Within r2SCAN + one-dimensional multiphonon theory with HSE06 coupling, the Si-F pair (Si(C)–F(i)) in 4H-carborundum (on the hexagonal site of C, net spin 0 μB at charge +1 and 1 μB at charge 0, in a metastable form at charge +1) (remark: one charge is never the lowest (negative U); the carrier changes its orbital on the way; one vibration describes it poorly; from an extrapolated curve; other routes probably dominate; such values missed their lab check badly, and real capture can be far faster) is found to have a σn (direct multiphonon, 300 K, q = +1) of 3.4e-15 cm².
Within r2SCAN + one-dimensional multiphonon theory with HSE06 coupling, the N-Pt pair (N(Si)–Pt(Si)) in c-elemental silicon (net spin 0 μB at charge +1 and 1 μB at charge 0) (remark: one charge is never the lowest (negative U); from an extrapolated curve; other routes probably dominate; such values missed their lab check badly, and real capture can be far faster) is found to have a direct multiphonon hole capture cross-section at room temperature, charge state 0 of 8.6e-17 cm².
Interstitial Rh in zinc-blende GaAs in F-43m (net spin 2 μB at charge +1 and 1 μB at charge 0) was studied in r2SCAN + one-dimensional multiphonon theory with HSE06 coupling (remark: from an extrapolated curve; other routes probably dominate; such values missed their lab check badly, and real capture can be far faster), where its direct multiphonon hole capture cross-section at room temperature, charge state 0 equals 9.6e-17 cm².
The Ca-H pair (Ca(Al)–H(i)) in wurtzite aluminium nitride (net spin 1 μB at charge -1 and 0 μB at charge -2) was studied in r2SCAN + one-dimensional multiphonon theory with HSE06 coupling (remark: one charge is never the lowest (negative U); the pair isn't bound at some charges; such values missed their lab check badly, and real capture can be far faster), where its σn (direct multiphonon, 300 K, q = -1) equals 1.9e-19 cm².